Calculated properties

formula; space group; case; theory; remark; ⁷³Ge A-tensor principal component with the smallest absolute value [MHz]; ⁷³Ge hyperfine principal value A_2 (ordered by magnitude) [MHz]; ⁷³Ge principal hyperfine coupling constant (largest in magnitude) [MHz]
rutile GeO2; No. 136; complex formed by germanium-site gallium and an oxygen-site vacancy, charge 0, spin 1/2, about Cs symmetry, nucleus: Ge with 6 O at 1.88 to 1.90 Å, 3.41 Å from the atom with the most spin; HSE; "this charge is never the stable one; the isotropic part lacks core polarization"; -36.6; -36.6; -40.3